Task: estimate the B1WC result for FePSe in P21/c, no. 14 (+0.75% uniaxial strain along [001]).
Answer: calculated band gap 1.2 eV

Q: What does v2-sregTM give for Cd3Hg2Se6Sn in C2, no. 5?
A: The calculated band gap is 0.0 eV.

Q: What does DD-r²SCANH+SOC give for CNNaO in Cmcm, no. 63 (on the lattice of AgNCO)?
A: The calculated band gap is 8.9 eV.

Q: What does r²SCAN-L give for Cr2Mo4Nb3 in P-3m1, no. 164 (on the lattice of Nb3W2Mo4)?
A: The calculated band gap is 0.0 eV.